First-principles data

Compound & Symmetry & System & Theory & Remark & Result \\
\hline
Pb2AlTaO6 & Fm-3m & - & DFT-PBEsol & - & formation energy -2.29 eV/atom \\
cubic HfWCu4 & #216 & - & PET-OMat-S (machine-learned potential) & - & volume 13.9 Å³/atom \\
rhombohedral In3Te4 & #166 & (0001) biaxial strain, ε = -0.5% & r2SCAN+D3(BJ) & - & density of states within about 0.2 eV of the Fermi level 0.200 states/eV per atom; energy relative to the unstrained cell 0.339 meV/atom; mean in-plane stress, positive in tension -0.430 GPa \\
tetragonal In2Ga3Sb5 & #119 & - & PET-MAD-S 1.6+D3(BJ) (machine-learned potential) & - & lowest optical phonon at the zone centre (negative if imaginary) 37.67 cm⁻¹; mean lattice thermal conductivity at 300 K 12.47 W/(m K); lattice thermal conductivity across the c axis at 300 K 14.21 W/(m K); mean lattice thermal conductivity at 300 K with a single isotope of each element 12.58 W/(m K) \\
rhombohedral Ga3AlPAs3 & #160 & (11-20) biaxial strain, ε = +1.2% & DFT (r2SCAN) & - & calculated smallest direct gap 1.247 eV \\
hexagonal CdLaSn & #194 & - & hybrid DFT (HSE06) & - & lowest optical phonon at the zone centre (negative if imaginary) 18.11 cm⁻¹ \\
trigonal TiNb2CN2 & #156 & - & PET-OMat-S (machine-learned potential) & without LO-TO splitting & highest zone-center phonon 633 cm-1 \\
hexagonal TiSTe & #187 & - & HSE06+D3(BJ) & - & density of states within about 0.2 eV of the Fermi level 0.426 states/eV per atom; spin polarisation near the Fermi level 14.46 %; largest spin moment on one atom 0.089 μB \\
Li2In2Se3Te & C2 & - & PET-OMAD-S+D3(BJ) (machine-learned potential) & - & volume 26.0 Å³/atom \\
triclinic CdAl2SeTe3 & #1 & - & DFT (r2SCAN) & - & elastic Debye temperature 205.0 K \\
triclinic AuPSeS & #1 & - & r2SCAN+D3(BJ) & doubtful: the gap is so narrow that the bands may be inverted & electron effective mass 0.32 m_e \\
hexagonal Zr3C2Si & #194 & - & hybrid DFT (HSE06) & - & lowest optical phonon at the zone centre (negative if imaginary) 67.33 cm⁻¹ \\
orthorhombic WRu3 & #25 & - & DFT (LDA) & - & density of states within about 0.2 eV of the Fermi level 0.865 states/eV per atom; mean Fermi velocity 4.490 10⁵ m/s \\
In4NP3 & R3m & +1% biaxial strain in the (0001) plane & DFT (r2SCAN) & - & lowest optical phonon at the zone centre (negative if imaginary) 43.02 cm⁻¹ \\
cubic IrPtSi & #216 & - & vdW-DF3-opt2 & - & elastic constant C44 60.02 GPa; Poisson's ratio (Hill average) 0.337; longitudinal speed of sound in a polycrystal 4.887 km/s; transverse speed of sound in a polycrystal 2.424 km/s; elastic Debye temperature 328.0 K \\
In3GaSb4 & P-4m2 & - & DFT (LDA) & - & lowest optical phonon at the zone centre (negative if imaginary) 35.60 cm⁻¹ \\